Calculations on a polar o-phase (Pca21) HfO2 (110) film with 8 layers of metal ions and vacuum on both sides (polar axis: c, surface substitution: one O by 2 F, substitutions per face: 2, cell area: 36 Å²) with r2SCAN+rVV10 (remark: not checked against measurements) yield a layer-averaged cation Bader charge (cation layer 1 from the surface, mean of top and bottom) of 2.70 e, a layer-averaged cation Bader charge (cation layer 2 from the surface, mean of top and bottom) of 2.67 e, a layer-averaged cation Bader charge (cation layer 3 from the surface, mean of top and bottom) of 2.66 e and a layer-averaged cation Bader charge (cation layer 4 from the surface, mean of top and bottom) of 2.66 e. Calculations on a freestanding (-111)-oriented monoclinic ZrO2 (P21/c) thin film with a thickness of 6 cation layers (2×1 lateral cell, bare surfaces) with r2SCAN+rVV10 (remark: not checked against measurements) yield a layer-averaged cation Bader charge (cation layer 1 from the surface, mean of top and bottom) of 2.64 e, a layer-averaged cation Bader charge (cation layer 2 from the surface, mean of top and bottom) of 2.68 e and a layer-averaged cation Bader charge (cation layer 3 from the surface, mean of top and bottom) of 2.68 e.